NaBeSb in P6_3/mmc by r2SCAN+rVV10 -> W_ad on Mg(0001) (r²SCAN+rVV10) 0.34 J m⁻², excess energy per unit area of the interface with magnesium (0001) at the r²SCAN+rVV10 level 0.92 J m⁻², r2SCAN+rVV10 wetting ratio with Mg(0001) 0.238